r2SCAN+rVV10 predicts that W2MoS3Se3 (space group Cm) has a hole effective mass m$_h$* harmonically averaged over directions of 0.766 mₑ.